DFT results

Calculations on NbGeSb [No. 129] with r2SCAN yield a density of 8.31 g/cm³, an energy above competing phases of -47 meV/atom, a cohesive energy of 4.66 eV/atom and a states at Fermi level of 0.23 per eV per atom. Calculations on Si: the Si(001) surface with 2 O and 4 H added, and 2 Si removed, structure 168d07 with PBEsol yield an energy from the start of -0.15 eV.